Calculated properties

| Crystal | Space group | Case | Functional | Result |
|---|---|---|---|---|
| Zr<sub>3</sub>ON | C2/m, no. 12 | spin-orbit: if heavy | DFT (r2SCAN) | α²F-weighted log-average phonon energy from r2SCAN, including any correction for SOC 19.2 meV; London magnetic penetration depth of the defect-free crystal (r2SCAN plus any SOC correction) 75 nm; r2SCAN superconducting coherence length in the clean limit, including any spin-orbit correction 70 nm; relative width of the superconducting gap distribution on the Fermi surface in r2SCAN, with any spin-orbit coupling correction 31 %; r2SCAN λ⟨ω²⟩ with spin-orbit correction where applied 522 meV² |
| CaIn | Pm-3m, no. 221 | spin-orbit: if heavy | DFT (r2SCAN) | α²F-weighted log-average phonon energy from r2SCAN, including any correction for SOC 6.3 meV; London magnetic penetration depth of the defect-free crystal (r2SCAN plus any SOC correction) 39 nm; r2SCAN superconducting coherence length in the clean limit, including any spin-orbit correction 1213 nm; r2SCAN λ⟨ω²⟩ with spin-orbit correction where applied 54 meV² |
| Ti<sub>4</sub>BN<sub>2</sub> | Cmcm, no. 63 | spin-orbit: if heavy | DFT (r2SCAN) | α²F-weighted log-average phonon energy from r2SCAN, including any correction for SOC 31.2 meV; London magnetic penetration depth of the defect-free crystal (r2SCAN plus any SOC correction) 83 nm; r2SCAN superconducting coherence length in the clean limit, including any spin-orbit correction 413 nm; relative width of the superconducting gap distribution on the Fermi surface in r2SCAN, with any spin-orbit coupling correction 116 %; r2SCAN λ⟨ω²⟩ with spin-orbit correction where applied 693 meV²; clean-limit depairing current density 3.54 MA/cm² |
| MgAl<sub>2</sub> | Fd-3m, no. 227 | spin-orbit: if heavy | DFT (r2SCAN) | α²F-weighted log-average phonon energy from r2SCAN, including any correction for SOC 22.2 meV; London magnetic penetration depth of the defect-free crystal (r2SCAN plus any SOC correction) 29 nm; r2SCAN superconducting coherence length in the clean limit, including any spin-orbit correction 1856 nm; r2SCAN λ⟨ω²⟩ with spin-orbit correction where applied 295 meV² |
| LaMgAl<sub>3</sub> | I4mm, no. 107 | spin-orbit: if heavy | DFT (r2SCAN) | α²F-weighted log-average phonon energy from r2SCAN, including any correction for SOC 11.7 meV; r2SCAN λ⟨ω²⟩ with spin-orbit correction where applied 115 meV² |